First-principles data

PBEsol predicts that neutral Cd on the Sc site in ZnCdSc4O8 (F-43m, no. 216) (28-atom cell) (remark: doubtful: the moment doesn't fit the electron count, so bands are partly filled on this k-mesh) has a total spin magnetic moment of the cell of 0.778 μ_B and a maximum spin magnetic moment on a single atom of 0.139 μ_B. PBEsol predicts that a neutral Br vacancy (next to 1 In and 5 K) in InK3Br4 (I4/mmm, no. 139) (32-atom cell) has a total spin magnetic moment of the cell of 1 μ_B and a maximum spin magnetic moment on a single atom of 0.221 μ_B. OFR2 gives Cu substituting for Zn (site 3 of 3) in Zn5S2Se3 (Cm) (1 in 15) (remark: doubtful) a total spin magnetic moment of the cell of 0.427 μ_B and a maximum spin magnetic moment on a single atom of 0.133 μ_B. PBEsol+SOC gives Zn substituting for Al in YAlGeO5 (Pbam) (1 in 4) a total spin magnetic moment of the cell of 1 μ_B, a maximum spin magnetic moment on a single atom of 0.237 μ_B and a max. abs. orbital moment on a single atom of 0.006 μ_B. GAM gives a neutral Ac vacancy in ScAcO3 (R-3c, no. 167) (40-atom cell) a total spin magnetic moment of the cell of 3 μ_B and a maximum spin magnetic moment on a single atom of 0.201 μ_B. LDA gives a neutral Ti vacancy in TiGe3O8 (P2/m, no. 10) (48-atom cell) a total spin magnetic moment of the cell of 0.000 μ_B and a maximum spin magnetic moment on a single atom of 0.000 μ_B. r2SCAN+SOC predicts that a substitutional Fe impurity at the Mo site in rocksaline MoMgN2 (1 in 8) (remark: doubtful: the moment doesn't fit the electron count, so bands are partly filled on this k-mesh) has a total spin magnetic moment of the cell of 2.119 μ_B, a maximum spin magnetic moment on a single atom of 3.157 μ_B and a max. abs. orbital moment on a single atom of 0.016 μ_B. r2SCAN+rVV10 predicts that C substituting for N (site 2 of 4) in ScGa3Al2N6 (R3) (1 in 24) has a total spin magnetic moment of the cell of 1 μ_B and a maximum spin magnetic moment on a single atom of 0.383 μ_B. PBEsol gives a neutral Rb vacancy in CdMgRb2F6 (Fm-3m, no. 225) (30-atom cell) a total spin magnetic moment of the cell of 1 μ_B and a maximum spin magnetic moment on a single atom of 0.072 μ_B. rMGGAC gives a substitutional Au impurity at the Rh site in RhFe4Cr (F-43m, no. 216) (1 in 4) (remark: doubtful) a total spin magnetic moment of the cell of 59.78 μ_B. PBEsol gives a substitutional Cu impurity at the Hg site in HgCd3S3Se (Cm, no. 8) (1 in 4) (remark: doubtful) a total spin magnetic moment of the cell of 0.481 μ_B and a maximum spin magnetic moment on a single atom of 0.147 μ_B. r²SCAN predicts that a substitutional Cu impurity at the Pt site in ZnPt2RhO6 (Cmmm, no. 65) (1 in 6) (remark: doubtful: the k-mesh, or the interpolation on it, may be too coarse) has a total spin magnetic moment of the cell of 4.405 μ_B and a maximum spin magnetic moment on a single atom of 0.874 μ_B. PBEsol predicts that a substitutional Pb impurity at the Ag site in BiAgCs2Cl6 double perovskite (Fm-3m, no. 225) (1 in 4) (remark: doubtful) has a total spin magnetic moment of the cell of 0.248 μ_B and a maximum spin magnetic moment on a single atom of 0.027 μ_B. LDA gives a substitutional Sb impurity at the Se site (site 2 of 2) in MnCa5Se6 (C2/m, no. 12) (1 in 18) a total spin magnetic moment of the cell of 14 μ_B and a maximum spin magnetic moment on a single atom of 4.740 μ_B. PBEsol gives a substitutional Ga impurity at the Zn site in ZnRb2AsH (P2_1/m, no. 11) (1 in 6) a total spin magnetic moment of the cell of 1 μ_B and a maximum spin magnetic moment on a single atom of 0.043 μ_B. PBEsol gives neutral Sr on the Rh site (site 3 of 3) in NiRh4Sr2Sb3 (P-4m2, no. 115) (30-atom cell) (remark: doubtful) a total spin magnetic moment of the cell of 0.000 μ_B. r²SCAN predicts that a neutral O vacancy in TiCr2O4 (C2/c, no. 15) (28-atom cell) has a total spin magnetic moment of the cell of 0.000 μ_B and a maximum spin magnetic moment on a single atom of 3.139 μ_B. PBEsol gives a substitutional Zr impurity at the Ca site (10-fold site) in Ca3SiO (Imma, no. 74) (1 in 18) (remark: doubtful: the moment doesn't fit the electron count, so bands are partly filled on this k-mesh) a total spin magnetic moment of the cell of 0.740 μ_B and a maximum spin magnetic moment on a single atom of 0.229 μ_B. PBEsol gives neutral H at an interstitial site in VTi2O6 (P4_2/mnm, no. 136) (36-atom cell) a total spin magnetic moment of the cell of 5 μ_B and a maximum spin magnetic moment on a single atom of 0.839 μ_B. r2SCAN+D3(BJ) predicts that S substituting for I (site 1 of 2) in NbBr2I2 (Immm) (1 in 16) has a total spin magnetic moment of the cell of 1 μ_B and a maximum spin magnetic moment on a single atom of 0.323 μ_B. OFR2 predicts that a substitutional Mn impurity at the Nb site in M-fergusonite NbLuO4 (25% Mn) has a total spin magnetic moment of the cell of 2 μ_B and a maximum spin magnetic moment on a single atom of 1.594 μ_B. LDA predicts that a substitutional Zn impurity at the Co site in Co3CrMg2S8 (R-3m, no. 166) (1 in 6) (remark: not the ground state; doubtful: the moment doesn't fit the electron count, so bands are partly filled on this k-mesh) has a total spin magnetic moment of the cell of 5.225 μ_B and a maximum spin magnetic moment on a single atom of 2.646 μ_B. r²SCAN predicts that the neutral N self-interstitial in AlB2N3 (Pm, no. 6) (48-atom cell) has a total spin magnetic moment of the cell of 1 μ_B and a maximum spin magnetic moment on a single atom of 0.416 μ_B. r²SCAN gives Si substituting for P in LaH6P3O12 (P3) (1 in 9) (remark: doubtful: the cell isn't fully relaxed) a total spin magnetic moment of the cell of 1 μ_B and a maximum spin magnetic moment on a single atom of 0.377 μ_B. PBEsol+D3 predicts that a neutral Se vacancy in Sr3SSe2 (Immm, no. 71) (30-atom cell) has a total spin magnetic moment of the cell of 0.000 μ_B and a maximum spin magnetic moment on a single atom of 0.000 μ_B. LDA predicts that a neutral Mg vacancy (site 1 of 4) in ZnMg4CdO6 (Cm, no. 8) (36-atom cell) has a total spin magnetic moment of the cell of 2 μ_B and a maximum spin magnetic moment on a single atom of 0.422 μ_B. r²SCAN gives a neutral F vacancy (4-fold site) in Li2BF5 (I4_1/amd, no. 141) (32-atom cell) a total spin magnetic moment of the cell of 1 μ_B and a maximum spin magnetic moment on a single atom of 0.012 μ_B. WC predicts that a neutral F vacancy in CaH2F4 (Fddd, no. 70) (28-atom cell) has a total spin magnetic moment of the cell of 1 μ_B and a maximum spin magnetic moment on a single atom of 0.776 μ_B. r²SCAN gives a substitutional In impurity at the Ni site in monoclinic WNiO4 (1 in 4) (remark: not the ground state) a total spin magnetic moment of the cell of 5 μ_B and a maximum spin magnetic moment on a single atom of 1.600 μ_B. PBEsol predicts that neutral Cu at an interstitial site in AlBaGeF (P4/nmm, no. 129) (32-atom cell) (remark: doubtful) has a total spin magnetic moment of the cell of 0.286 μ_B and a maximum spin magnetic moment on a single atom of 0.024 μ_B. PBEsol+SOC predicts that a substitutional P impurity at the S site (site 1 of 2) in CaBa2B2S6 (C2/m, no. 12) (1 in 18) has a total spin magnetic moment of the cell of 1 μ_B, a maximum spin magnetic moment on a single atom of 0.308 μ_B and a max. abs. orbital moment on a single atom of 0.000 μ_B. MVS gives Re substituting for Si (site 6 of 8) in 24R-SiC (R3m) (12.5% Re) a total spin magnetic moment of the cell of 0.990 μ_B and a maximum spin magnetic moment on a single atom of 0.730 μ_B.